- HfZrO4, sheet: r2SCAN EA 3.15 eV
- BiSbSe₃, 2D sheet: PBE0@PBE (remark: doubtful) EA 4.54 eV
- Br₂Hg, 2D sheet: HSE06 EA 4.44 eV
- InSe, sheet: AM05 EA 4.33 eV
- GeSe₆Sn₂, 2D sheet, +6% biaxial strain in its plane: PBE EA 5.90 eV
- InS, 2D sheet, +6% biaxial strain in its plane: PBEsol EA 5.16 eV
- Bi₂PbTe₄, 2D sheet: HSE06@PBE EA 4.13 eV
- GeSb₂SeTe₃, 2D sheet: LDA (remark: doubtful) EA 5.19 eV